thermal ALD of Ir on Ir(111) from IrH(CO)4, then H2, doses: 10 Pa for 2 s then 100 Pa for 10 s, with 5 s purges by a mean-field microkinetic model on r2SCAN+rVV10//rev-vdW-DF2 (worse than guessing on published processes) (remark: this model missed its lab check; the model has no sink for the precursor's carbon, so any that stays limits growth; unlimited, CVD-like growth from an endless supply of gas) => net Ir atom uptake per ALD cycle at 100 °C 2.7 atoms/nm²